First-principles data

compound	symmetry	case	theory	result
NiSe	Cmcm	-	r²SCAN	shear modulus 41 GPa; Young's modulus 107 GPa
LaCa$_{4}$O$_{4}$N	I4/m	-	HSE	volume 14.9 Å³ per atom
ZrHf$_{2}$InS$_{6}$	R$\bar{3}$	-	r²SCAN+rVV10	density 4.84 g/cm³; energy above competing phases 45 meV/atom; cohesive energy 5.63 eV/atom; states at Fermi level 0.29 per eV per atom
TaSeCl	F$\bar{4}$3m	-	vdW-DF-cx	volume 21.5 Å³ per atom
orthorhombic GeS	Pnma	-	HSE06+D3	magnetic moment 0.00 μB per atom
Ti$_{2}$ScN$_{3}$	I4/mmm	(110) slab	r²SCAN	work function 2.47 eV
Pu$_{3}$Ga$_{5}$O$_{12}$	Ia$\bar{3}$d	-	r²SCAN	volume 12.3 Å³ per atom
Ti$_{9}$PdO$_{20}$	I$\bar{4}$	-	r²SCAN+U	formation energy -2.99 eV per atom
SnIn$_{2}$HgS$_{6}$	I4$_{1}$/amd	-	r²SCAN	shear modulus 21 GPa; Young's modulus 57 GPa
Ag2Cd2InV3O12	C2	no spin	r²SCAN	density 5.52 g/cm³; cohesive energy 4.83 eV/atom
ZrSF$_{2}$	Pmma	(111) slab	r²SCAN	surface energy 0.50 J/m²
ScNaS$_{2}$	R$\bar{3}$m	-	r²SCAN	density 2.73 g/cm³; cohesive energy 4.77 eV/atom